DFT results

r2SCAN+rVV10 run on a-SiO2 after densification, reaction Si-O + NH3 → Si-NH2 + H-O of one molecule with one Si-O bond, TS structure for a 1.62 Å scissile bond chosen as representative, where the attacked silicon has 4 O ligands and the leaving oxygen binds 2 Si at 137° to the bond (remark: the glass is a bond-switching model; the attacked bond doesn't fully break) finished: imaginary-mode wavenumber with the rest of the host held rigid = 378 cm⁻¹, Si(attacked)–O(leaving) distance = 2.39 Å, d(Si–N) between the attacked atom and the N from the molecule = 1.79 Å, distance between the N of the molecule and the transferred H = 1.29 Å, leaving O–transferred H separation = 1.15 Å
r2SCAN+rVV10 run on SnO2 in the amorphous state, reaction Sn-O + H2 → Sn-H + H-O of one molecule with one Sn-O bond, in the transition state of attack at Sn bonded to 5 O, leaving O bonded to 3 Sn at 102° and 131° to the reacting bond, a single 2.05 Å bond selected for low TS energy (remark: a learned potential made the glass; other bonds change too; reducing the cations instead may be far more favourable; the H passes by way of another atom; the attacked bond doesn't fully break) finished: imaginary-mode wavenumber with the rest of the host held rigid = 380 cm⁻¹, Sn(attacked)–O(leaving) distance = 2.09 Å, Sn–H distance (attacked atom to the molecule's attacking atom) = 1.98 Å, attacking hydrogen–transferred hydrogen separation = 0.86 Å, leaving O–transferred H separation = 2.13 Å
r2SCAN+rVV10 run on ZrO2 in the amorphous state, reaction Zr-O + H2S → Zr-SH + H-O of one molecule with one Zr-O bond, in the transition state of attack at Zr bonded to 6 O, leaving O bonded to 3 Zr at 99° and 151° to the reacting bond, a single 2.01 Å bond selected for low TS energy (remark: a learned potential made the glass; other bonds change too; the highest of 2 saddles; the attacked bond doesn't fully break; a higher saddle may lie on the way) finished: imaginary-mode wavenumber with the rest of the host held rigid = 179 cm⁻¹, Zr(attacked)–O(leaving) distance = 2.06 Å, d(Zr–S) between the attacked atom and the S from the molecule = 3.32 Å, distance between the S of the molecule and the transferred H = 1.38 Å, leaving O–transferred H separation = 3.03 Å
r2SCAN+rVV10 run on PSG with a cation fraction P/(P + Si) of 1/9 (model Si32P4O74), reaction P=O + HCl → P(Cl)-OH of one molecule with one P=O bond, at one 1.45 Å bond picked as typical, with the attacked P bonded to O at 1.45, O at 1.57, O at 1.58 and O at 1.58 Å, and the double bond's O to 1 P, at the transition state (remark: the glass is a bond-switching model) finished: imaginary-mode wavenumber with the rest of the host held rigid = 118 cm⁻¹, d(P_attacked–O_double bond) = 1.56 Å, d(P–Cl) between the attacked atom and the Cl from the molecule = 2.54 Å, distance between the Cl of the molecule and the transferred H = 1.97 Å, distance from the double bond's O to the transferred H = 0.98 Å
r2SCAN+rVV10 run on amorphous Si30B8O72 (borosilicate glass, 4 B : 15 Si), reaction B-O + HCl → B-Cl + H-O of one molecule with one B-O bond, activated complex at one representative 1.37 Å bond, target B linked to 3 O, leaving-group O linked to 1 B and 1 Si at 131° to that bond (remark: the glass is a bond-switching model; the highest of 2 saddles) finished: imaginary-mode wavenumber with the rest of the host held rigid = 283 cm⁻¹, B(attacked)–O(leaving) distance = 1.55 Å, d(B–Cl) between the attacked atom and the Cl from the molecule = 2.33 Å, distance between the Cl of the molecule and the transferred H = 1.77 Å, leaving O–transferred H separation = 1.06 Å
r2SCAN+rVV10 run on Ta3N5 in the amorphous state, reaction Ta-N + CH3OH → Ta-OCH3 + H-N of one molecule with one Ta-N bond, in the transition state of attack at Ta bonded to 5 N, leaving N bonded to 3 Ta at 95° and 159° to the reacting bond, a single 1.98 Å bond selected for low TS energy (remark: a learned potential made the glass; other bonds change too; the attacked bond doesn't fully break) finished: imaginary-mode wavenumber with the rest of the host held rigid = 759 cm⁻¹, Ta(attacked)–N(leaving) distance = 2.04 Å, d(Ta–O) between the attacked atom and the O from the molecule = 2.69 Å, distance between the O of the molecule and the transferred H = 1.25 Å, leaving N–transferred H separation = 1.24 Å
r2SCAN+rVV10 run on hydrogenated amorphous silicon carbonitride (SiCN:H) with 21% H (modelled as Si46N32C26H28), reaction Si-C + HCl → Si-Cl + H-C of one molecule with one Si-C bond, at one 1.96 Å bond picked for a low transition state and as typical, with the attacked Si bonded to 2 N and 2 C, and the leaving C to 1 H and 3 Si at angles of 106°, 114° and 120° to the bond, at the transition state (remark: the glass is a bond-switching model) finished: imaginary-mode wavenumber with the rest of the host held rigid = 736 cm⁻¹, Si(attacked)–C(leaving) distance = 2.24 Å, d(Si–Cl) between the attacked atom and the Cl from the molecule = 3.11 Å, distance between the Cl of the molecule and the transferred H = 1.72 Å, leaving C–transferred H separation = 1.33 Å
r2SCAN+rVV10 run on amorphous As2Se3, reaction Se-Se + H2O → Se-OH + H-Se of one molecule with one Se-Se bond, at one 2.36 Å bond picked as typical, with the attacked Se bonded to 1 Se and 1 As, and the leaving Se to 1 Se and 1 As at an angle of 108° to the bond, at the transition state (remark: a learned potential made the glass; the highest of 2 saddles) finished: imaginary-mode wavenumber with the rest of the host held rigid = 616 cm⁻¹, separation between the attacked Se and the departing Se = 2.40 Å, d(Se–O) between the attacked atom and the O from the molecule = 2.10 Å, distance between the O of the molecule and the transferred H = 1.85 Å, leaving Se–transferred H separation = 1.53 Å
r2SCAN+rVV10 run on HfAl2O5 in the amorphous state, reaction Hf-O + NH3 → Hf-NH2 + H-O of one molecule with one Hf-O bond, saddle-point configuration, typical Hf–O bond 2.12 Å, attacked Hf with 6 O, leaving O bonded to 2 Al and 1 Hf, angles to the bond 117° and 132° (remark: a learned potential made the glass; other bonds change too; the attacked bond doesn't fully break) finished: imaginary-mode wavenumber with the rest of the host held rigid = 106 cm⁻¹, Hf(attacked)–O(leaving) distance = 2.13 Å, d(Hf–N) between the attacked atom and the N from the molecule = 2.58 Å, distance between the N of the molecule and the transferred H = 1.75 Å, leaving O–transferred H separation = 0.98 Å
r2SCAN+rVV10 run on GeSe2 in the amorphous state, reaction Ge-Se + H2O → Ge-OH + H-Se of one molecule with one Ge-Se bond, at one 2.4 Å bond picked for a low product, with the attacked Ge bonded to 4 Se, and the leaving Se to 1 Se and 1 Ge at an angle of 108° to the bond, at the transition state (remark: a learned potential made the glass; a higher saddle may lie on the way) finished: imaginary-mode wavenumber with the rest of the host held rigid = 84 cm⁻¹, Ge(attacked)–Se(leaving) distance = 3.25 Å, d(Ge–O) between the attacked atom and the O from the molecule = 2.02 Å, distance between the O of the molecule and the transferred H = 1.02 Å, leaving Se–transferred H separation = 2.10 Å
r2SCAN+rVV10 run on hydrogenated amorphous silicon carbide (SiC:H) with 42% H (modelled as Si40C44H60), reaction Si-H + CH3OH → Si-OCH3 + H2 of one molecule with one Si-H bond, at one 1.48 Å bond picked as typical, with the attacked Si bonded to 1 H, 1 C and 2 Si, and the leaving H to 1 Si, at the transition state (remark: the glass is a bond-switching model) finished: imaginary-mode wavenumber with the rest of the host held rigid = 1119 cm⁻¹, Si(attacked)–H(leaving) distance = 1.79 Å, d(Si–O) between the attacked atom and the O from the molecule = 2.01 Å, distance between the O of the molecule and the transferred H = 1.14 Å, r(H···H) between the transferring and leaving atoms = 1.07 Å